Calculated properties

PBE+D3(BJ) run on ZrHf3Se6Te2 [Pm, #6], V_Se (q = 0) defect (site 2 of 6), 24 atoms/cell (remark: doubtful: the moment doesn't fit the electron count, so bands are partly filled on this k-mesh) finished: net magnetic moment of the simulation cell (spin only) = 1.015 Bohr magnetons, maximum local spin moment = 0.137 Bohr magnetons
PBEsol run on GaAl2N3 [P3m1], neutral Al vacancy (site 2 of 2), 24-atom cell (remark: doubtful: the moment doesn't fit the electron count, so bands are partly filled on this k-mesh) finished: net magnetic moment of the simulation cell (spin only) = 1.292 Bohr magnetons, maximum local spin moment = 0.304 Bohr magnetons
LDA run on MnZn4Se5 [Cm], In substituting for Zn (site 1 of 4), 1 in 12 (remark: doubtful: the moment doesn't fit the electron count, so bands are partly filled on this k-mesh) finished: net magnetic moment of the simulation cell (spin only) = 14.12 Bohr magnetons, maximum local spin moment = 4.674 Bohr magnetons
WC run on SnHfGe2Si2N8 [P1, #1], V_Ge (q = 0) defect (site 1 of 2), 28 atoms/cell finished: net magnetic moment of the simulation cell (spin only) = 2 Bohr magnetons, maximum local spin moment = 0.389 Bohr magnetons
PBEsol run on cesium hexachlororhenate(IV) [Fm-3m, #225], Ga_Re defect, substitution level 1/4 finished: net magnetic moment of the simulation cell (spin only) = 8 Bohr magnetons, maximum local spin moment = 1.881 Bohr magnetons
PBEsol+D3 run on AlGaInAs3 [P3m1, #156], Si_Ga defect, substitution level 1/4 (remark: doubtful) finished: net magnetic moment of the simulation cell (spin only) = 0.323 Bohr magnetons, maximum local spin moment = 0.036 Bohr magnetons
PBE+D3(BJ) run on SnHfSe4 [P-3m1, #164], V_Hf (q = 0) defect, 24 atoms/cell (remark: doubtful) finished: net magnetic moment of the simulation cell (spin only) = 0.335 Bohr magnetons, maximum local spin moment = 0.035 Bohr magnetons
PBE+D4 run on ordered GaSe0.75S0.25 [Pm, #6], As_Se defect (site 3 of 3), substitution level 1/12 (remark: doubtful) finished: net magnetic moment of the simulation cell (spin only) = 0.287 Bohr magnetons, maximum local spin moment = 0.037 Bohr magnetons